atomic H adsorbed on Ru(10-15) precovered with 1.8 dmbd per nm², 1.69 nm² cell, dmbd: 2,3-dimethylbutadiene
functional: RPBE//rev-vdW-DF2
remark: the same calculation in rev-vdW-DF2 missed its lab check on clean surfaces; the clean surface's cell may differ in width
ΔE_ads relative to the clean surface (positive = weaker adsorption): 0.01 eV

HCO on C6H6-precovered Mo(321) (1.2 C6H6/nm²), supercell area of 1.67 nm²
functional: optB88-vdW//rev-vdW-DF2
remark: the same calculation in rev-vdW-DF2 missed its lab check on clean surfaces; the clean surface's cell may differ in width
ΔE_ads relative to the clean surface (positive = weaker adsorption): -0.01 eV

Rh(C2H4)2(acac) adsorbed on Rh(111) precovered with 1.3 acac per nm², 1.57 nm² cell, acac: acetylacetonate
functional: r2SCAN+rVV10//rev-vdW-DF2
remark: the same calculation in rev-vdW-DF2 missed its lab check on clean surfaces; it may split as it lands; the slab's lower magnetic state isn't used
ΔE_ads relative to the clean surface (positive = weaker adsorption): 0.17 eV

atomic I adsorbed on Si-terminated tetragonal MoSi2(112) precovered with 1.8 C6H6 per nm², 1.65 nm² cell
functional: optB88-vdW//rev-vdW-DF2
remark: the same calculation in rev-vdW-DF2 missed its lab check on clean surfaces; an adsorbed state may be short-lived; the clean surface's cell may differ in width
ΔE_ads relative to the clean surface (positive = weaker adsorption): 0.08 eV